| Formula | Space group | Theory | net magnetization [μB per atom] |
|---|---|---|---|
| GaRhTi6 | Pm-3 | DFT (PBE) | 0.00 |
| BiSrO2I | I4mm | r²SCAN+rVV10 | 0.00 |
| TcV2Si | P4_2/mmc | DFT (r2SCAN) | 0.00 |
| CrBi3O6 | P2_1/m | r²SCAN+U | 0.00 |